First-principles data

- zinc-blende GaAs (F-43m), vacancy of As, charge +3: r²SCAN (remark: such values missed their lab check, which had only other elements; one k-point can split like atoms by about 0.3 eV) initial-state Ga 2p binding-energy shift from the perfect crystal (mean over 4 atoms 3.0 Å from the defect's centre) 1.27 eV
- wurtzite GaN (P63mc, no. 186), N(i)-Al(Ga), charge -1: r²SCAN (remark: such values missed their lab check, which had only other elements) initial-state Ga 2p binding-energy shift from the perfect crystal (one atom 3.7 Å from the defect's centre) -0.31 eV